DFT results

compound & space group & system & functional & remark & result \\
\hline
AlCl3* on Al-terminated θ-CuAl2(001) with 2.2 acac/nm² & - & 1.83 nm² cell, acac: acetylacetonate & r2SCAN+rVV10//rev-vdW-DF2 & the same calculation in rev-vdW-DF2 missed its lab check on clean surfaces; the surface itself rearranges; the layer rearranges into a lower form than its reference; the clean surface's cell may differ in width & change in adsorption energy relative to the clean surface (positive = weaker binding) 0.05 eV \\
reconstructed amorphous InGaZnO4 with OH, plus 0.9 HF per nm² & - & recoil ejection of F from the surface, F recoil perpendicular to and away from the surface, site 0.22 Å below the outermost atom, 1 F–Ga surface bond, cell area 1.16 nm², 0 K & r2SCAN+rVV10 on r2SCAN geometries & not checked against measurements; a learned potential made the glass & ΔE for removal of neutral F to infinity (all atoms frozen) 5.83 eV \\
alpha-aluminium oxide & #167 & zirconium–zinc defect pair (Zr(Al)–Zn(Al)), global-minimum configuration found for each charge state & DD-r2SCAN & its two charges lie on unlike sites or axes; not checked against measurements & acceptor level (0/1-) above E_v 7.71 eV; d(E_T − E_V)/dp, 0/-1 level 13 meV/GPa; pressure coefficient of E_C − ε(0/-1) 38 meV/GPa \\
N adatom on clean Au(111) & - & surface coverage 0.86 /nm² & r2SCAN+rVV10 & this method missed its lab check; the real surface's reconstruction is left out & E_ad (negative values indicate attraction to the surface) -2.36 eV; binding energy relative to ½ N2 (negative = more stable than ½ N2) 2.44 eV \\
inward hopping of B atoms at the stepped (10-15) facet of Ru & - & 1.0 B/nm², most stable surface site → most stable subsurface site within the top 2.15 Å & RPBE on rescaled rev-vdW-DF2 geometries & not checked against measurements; the highest saddle may be that of a move along the surface; the saddle leads to a state with a displaced host atom & zero-point-exclusive overall barrier height 1.65 eV \\
the aqueous equilibrium [Fe(H2O)6]³⁺ + C5H7NO4²⁻ ⇌ [Fe(C5H8NO4)(OH)(H2O)3]⁺ + 2 H2O & - & ligand, in any protonation state: L-glutamate & ωB97M-V/C-PCM//B3LYP-D4 with no outer waters & the same calculation in ωB97M-V/SMD missed its lab check & log10 of the stability constant at 25 °C 50.1 \\
INT1 of H2O2 oxidation of the Al-P bond in the AlP cluster model Al(OH)2(H2O)-PH2 in water & - & 3 further explicit waters, etchant at 1 mol/L, multistep oxidation; at this point: with the bond whole and no new group other than water on the metal & B3LYP-D4/C-PCM & - & Al–P_LG distance (LG: leaving group) 2.464 angstrom \\
SiH3SiHSiH3 adsorbed on Si-terminated PtSi(011) (axes b < a < c) precovered with 6.3 Cl per nm² & - & 1.58 nm² cell & r2SCAN+rVV10//rev-vdW-DF2 & the same calculation in rev-vdW-DF2 missed its lab check on clean surfaces & E_form using SiH4 gas and H2 gas as references 0.02 eV; change in adsorption energy relative to the clean surface (positive = weaker binding) 1.30 eV \\
Rh in place of one Ir atom in the top plane of the stepped Ir(211) surface & - & - & RPBE on rescaled rev-vdW-DF2 geometries & the same calculation in rev-vdW-DF2 missed its lab check on pure metals & Rh_Ir defect formation energy with chemical potentials from solid Rh and solid Ir -0.35 eV; energy of segregation from the corresponding site 4.6 Å deep to this site (negative if favorable) -0.28 eV \\
Si(110) with one H on every top Si atom and 1.6 per nm² of further H added & - & recoil ejection of H from the surface, outermost H atom with 1 H-Si bond to the surface, 3.901 eV recoil along the outward surface normal, 1.25 nm² cell, 0 K, single trajectory & r2SCAN molecular dynamics & - & perpendicular kinetic energy E_⊥ of H at 2.07 fs 2.86 eV; perpendicular kinetic energy E_⊥ of H at 4.69 fs 1.43 eV; perpendicular kinetic energy E_⊥ of H at 8.47 fs 0.64 eV; perpendicular kinetic energy E_⊥ of H at 13.69 fs 0.32 eV \\
amorphous InGaO_x (In/Ga = 2/1) & - & O atom (bonded to 3 In and 1 Ga; 2.35 Å from the defect) at an O vacancy holding two H (charge +2; as one H on metal and a hydroxyl; the missing O was bonded to 1 In and 2 Ga; nearest metals Ga at 2.0 Å, Ga at 2.1 Å, In at 2.4 Å, In at 3.0 Å and Ga at 3.7 Å) & LAK on r2SCAN geometries & such values missed their lab check; a learned potential made the glass & ¹⁷O C_Q 3.30 MHz \\
hydroxylated wurtzite ZnO(10-10) (OH_t 3.0 nm⁻², OH_br 3.0 nm⁻², H2O 3.0 nm⁻²) & - & C atom (in C2H3O2; bonded to 3 H and C) of reacted acetic acid (split into C2H3O2 (on Zn) and H (on O)), at a coverage of 0.75/nm² & r2SCAN on r2SCAN+rVV10 geometries & other products may be lower & Bader charge on C in the ground state 0.00 e; final-state Bader charge of C, including the core-hole charge -1.10 e; ΔN_Bader of the adsorbate (core-hole state minus ground state, overestimates charge transfer) 0.13 \\
one H2O molecule on free-standing graphene with a four-atom hole (one C and its three neighbours) & - & - & rev-vdW-DF2 on r2SCAN+rVV10 geometries & r2SCAN+rVV10 missed its lab check on the few such cases measured & physisorption energy (negative if bound) -0.162 eV \\
aqueous species Mn(C2H5O7P2)(H2O)4⁻ & - & octahedral, sextet, ligand bound by 2 phosphoryl O, protonated at alcohol O and phosphoryl O; ligand, in any protonation state: 1-hydroxyethane-1,1-diphosphonate & ωB97M-V/SMD//B3LYP-D4 with 12 explicit outer waters & - & intrinsic atomic orbital charge summed over the explicit outer waters -0.27 e \\
C-type yttrium(III) oxide & - & oxygen self-interstitial, total magnetic moment 0 μB for q = +2 and 1 μB for q = +1 & DD-r2SCAN & one vibration describes it poorly; from an extrapolated curve; such values missed their lab check & Huang–Rhys factor on the q = +2 potential energy surface, starting from the q = +1 structure 36 \\
beta-trisilicon tetranitride & #176 & silicon–aluminum defect pair (Si(N)–Al(Si)), N sublattice position coordinated by 3 Si atoms, mean separation 1.73 Å, total spin magnetization 0 μB (charge state +2), 1 μB (charge state +1) & HSE06 & it has rearranged away from the named sites; one charge is never the lowest (negative U); such barriers missed their lab check, and real ones can be far lower & Marcus barrier for conduction-band electron capture by the +2 charge state 0.79 eV; classical hole capture barrier at charge +1 from the configuration coordinate diagram 0.01 eV; hole capture barrier from Marcus theory (initial charge state +1) 0.01 eV \\
amorphous InZnO_x (In/Zn = 2/1) & - & In atom (bonded to 5 O and 1 H; to 6 O without the defect; 1.99 Å from the defect) at an O vacancy holding one H (charge +1; as H on metal; the missing O was bonded to 4 In; nearest metals In at 1.9 Å, In at 2.1 Å, In at 2.4 Å, In at 2.6 Å and In at 3.3 Å) & HSE06 on r2SCAN geometries & such values missed their lab check, which had only other elements; a learned potential made the glass & ¹¹⁵In NQCC (C_Q) -183 MHz \\
one Ag adatom on monolayer WS2 stretched biaxially by 3% & - & - & r2SCAN+rVV10 & this method missed its lab check on barriers & hopping diffusion barrier E_hop along the lowest-barrier direction 0.064 eV \\
6-layer stack of BN in Ab Bc Ca Bc Ab Bc stacking & - & bottom-up stacking notation, uppercase anions & rev-vdW-DF2 with spin-orbit coupling & not checked against measurements & ⟨φ⟩_2 − ⟨φ⟩_1 (layer averages of the electrostatic potential at the atoms, numbered from the lowest layer) 163.0 mV; ⟨φ⟩_3 − ⟨φ⟩_2 (layer averages of the electrostatic potential at the atoms, numbered from the lowest layer) 137.4 mV; ⟨φ⟩_4 − ⟨φ⟩_3 (layer averages of the electrostatic potential at the atoms, numbered from the lowest layer) -136.0 mV; ⟨φ⟩_5 − ⟨φ⟩_4 (layer averages of the electrostatic potential at the atoms, numbered from the lowest layer) -138.1 mV; ⟨φ⟩_6 − ⟨φ⟩_5 (layer averages of the electrostatic potential at the atoms, numbered from the lowest layer) 103.0 mV \\
α-quartz GeO2 & P3121 & B on Ge's site & r²SCAN & - & distance of the B atom from the lattice site, charge 0 0.57 angstrom \\
bilayer of WSiGeN4 (N-Si-N-W-N-Ge-N from the bottom) on WSi2N4 in AbBcBbA CaAbAaC stacking & - & bottom-up stacking notation, uppercase anions, strained into a commensurate 1×1 cell & optB86b-vdW & not checked against measurements & VBM relative to the vacuum level above -5.783 eV; CBM vs. vacuum (top surface) -4.048 eV \\
isolated slab with 6 metal-atom layers built from bulk ferroelectric Pca21 HfO2 in the (111) orientation & - & c as the polar axis, per 1×2 cell of area 90 Å²: 2 Al replacing Hf in the innermost layers, 1 O missing, negative surface decorated with 2 H⁺ and positive surface with as many OH⁻ & LDA on r2SCAN+rVV10 geometries & not checked against measurements; sensitive to the arrangement of H; its sign can depend on which middle layer the dopants took & change in vacuum-level offset upon doping (positive-polarization face minus negative-polarization face) 0.07 eV \\
hydroxylated monoclinic HfO2(-111), with 2.3 terminal OH and 2.3 bridging OH per nm², then modified (OH replaced by F: 3.1 per nm²) & - & recoil ejection of Hf from the surface, kick along the outward normal to the Hf atom, which has 6 Hf-O and 1 Hf-F bonds to the surface and lies 2.01 Å below the highest atom, 1.31 nm² cell at 0 K, one trajectory after a recoil of 24.01 eV, the departing fragment being the kicked atoms with any ligands that hung on them, less any that have broken away & r2SCAN molecular dynamics & - & restoring force on the departing fragment at 10.3 fs 6.52 eV/Å; restoring force on the departing fragment at 20.8 fs 8.09 eV/Å; restoring force on the departing fragment at 32.8 fs 8.13 eV/Å; restoring force on the departing fragment at 46.3 fs 8.37 eV/Å; restoring force on the departing fragment at 64.3 fs 6.57 eV/Å; restoring force on the departing fragment at 86.8 fs 8.33 eV/Å \\
ditantalum carbide (Ta2C) & #164 & Ge impurity, Δμ_i ≤ 0 and vacancy E_f ≥ 0 as the only bounds on the rich limits, no limits from other compounds & r²SCAN & not checked against measurements & equilibrium interstitial diffusion activation energy Q in the Ta-rich limit, measured from its lowest-energy site 5.50 eV; equilibrium interstitial diffusion activation energy Q in the C-rich limit, measured from its lowest-energy site 6.01 eV \\
dinickel silicide (Ni2Si) & #62 & copper incorporated on the nickel sublattice, lowest-energy inequivalent site & r²SCAN & not checked against measurements & dissolution energy of Cu with elemental bulk Cu and Ni as reference states 0.76 eV \\
bare Cu(100) & - & surface Cu atom (bonded to H and 8 Cu, and to Si of the adsorbate; 0.1 Å above the adsorbate-free surface's top heavy atom) beside reacted SiH2Cl2 (split into ClH2Si (on Cu) and Cl (on Cu)), coverage 0.99 per nm² & r2SCAN+rVV10 & other products may be lower & Cu–H bond length 1.70 angstrom; shortest Cu–Cu bond 2.49 angstrom; upper end of the Cu–Cu bond-length range 2.63 angstrom; bond length between surface Cu and adsorbate Si 2.37 angstrom \\
iodine atom adsorbed on Ni/Si-terminated NiSi (111) at a PF3 precoverage of 2.6 per nm² & - & slab cell with a surface area of 1.16 nm² & rev-vdW-DF2 & - & shortest I–Si bond length between adsorbate and surface 2.53 angstrom \\
2H-aluminium nitride & - & germanium–beryllium defect pair (Ge(Al)–Be(Al)), charge +1, spin 1/2, about C1 symmetry, nucleus: Be with 3 N at 1.70 to 1.77 Å, part of the defect, 2.56 Å from the atom with the most spin & HSE06 & - & p-orbital spin population in the atom's PAW sphere -0.001 electrons \\
amorphous SiOₓ with x = 1.75 (modelled as Si40O70) & - & reaction Si-Si + HBr → Si-Br + H-Si of one molecule with one Si-Si bond, at one 2.35 Å bond picked as typical, with the attacked Si bonded to 3 O and 1 Si, and the leaving Si to 3 O and 1 Si at angles of 106°, 109° and 117° to the bond & r2SCAN+rVV10 & the glass is a bond-switching model; other bonds change too & ZPE(TS) − ZPE(free gas) − ZPE(empty glass) 0.05 eV; ZPVE contribution to the reaction energy ΔE_r (w.r.t. the gas-phase reactant and guest-free glass) 0.10 eV \\
Lu–Re pair (neutral atoms, isolated) & - & lowest-energy electronic solution found, classical scattering integral over the repulsive part of the pair potential, energy as E_CM & scalar-relativistic PBE0 & not checked against measurements & transport cross-section σ_tr at E = 100 eV 4.94 Å²; transport cross-section σ_tr at E = 300 eV 3.39 Å²; transport cross-section σ_tr at E = 1000 eV 2.08 Å²; transport cross-section σ_tr at E = 3000 eV 1.25 Å² \\
zirconium(IV) silicate (ZrSiO4) & #141 & vacancy–phosphorus defect pair (V(Zr)–P(Si)), charge 0, spin 1/2, about C1 symmetry, nucleus: O with 1 Si at 1.61 Å and 2 Zr at 2.15 to 2.28 Å, 2.75 Å from the atom with the most spin & r2SCAN on HSE06 geometries & this charge is never the stable one & eQV_zz/h at the ¹⁷O nucleus -2.46 MHz; N↑ − N↓ in the atom's Voronoi cell 0.030 electrons \\
dissociation of adsorbed H2O into adsorbed OH and H on Br-precovered Mo(321) (7.2 Br atoms per nm²) & - & slab cell with a surface area of 1.11 nm² & rev-vdW-DF2 & this method missed its lab check on clean surfaces' barriers; any barrier to entering the layer is left out & TS energy vs. gas-phase reactant -0.17 eV \\